We ran HSE12s on Fe$_8$Si (I4/mmm) (no spin) and found that its calculated electronic band gap is 0.00 eV. We ran HSE06 on Ta3CrAl2C2 (P3m1) and found that its calculated electronic band gap is 0.00 eV. When LaLuV2O8 (I-4m2) (-2.4% biaxial strain in the (100) plane) is calculated with r²SCAN (remark: doubtful), the hole effective mass (harmonic mean over directions) is 1.479 m_0. We ran GGA-PBEsol on Sn$_3$SiC (Ima2) (remark: doubtful) and found that its DOS within ~0.2 eV of E$_F$ is 0.299 states/eV per atom.